Calculated properties

Formula & Space group & System & Functional & Remark & Result \\
\hline
ordered AlAs$_{0.25}$Sb$_{0.75}$ & P$\bar{4}$m2, no. 115 & -2% uniaxial strain along [100] & PET-MAD-S 1.6 (machine-learned potential) & - & mean atomic volume 28 Å^3/atom \\
K2WO2F4 & C2/m & - & optB88-vdW & - & heat of formation -2.8 eV per atom \\
Sn2Si2CGe3 & Amm2 & -4.5% uniaxial strain along [001], other dimensions held & r2SCAN & without LO-TO splitting & highest-frequency Γ mode without LO–TO splitting 553 cm⁻¹ \\
delafossite AlAgO$_{2}$ & R$\bar{3}$m, no. 166 & +1.5% shear strain between [0001] and [11-20] & PBEsol & - & static k value 11 \\
Cu$_{2}$Lu$_{2}$S$_{2}$TeSe & Cm, no. 8 & - & HSE06 & - & heat of formation -1.4 eV per atom \\
ZrSnO4 & P21/c & - & HSE06 & - & calculated E$_{g}$ (direct) 4.360 eV \\
AgZrCd & P6$_{3}$/mmc, no. 194 & - & PET-MAD-S 1.6 (machine-learned potential) & without LO-TO splitting & highest-frequency Γ mode without LO–TO splitting 204 cm⁻¹ \\
LaCO$_{3}$F & P$\bar{6}$2m, no. 189 & +3.6% shear strain between [0001] and [11-20] & HSE06+BSE & doubtful & electron–hole binding energy of the lowest direct excitonic state 1.612 eV; first bright exciton energy E$_{X}$ 5.550 eV; refractive index at 589 nm including excitonic effects 1.783 \\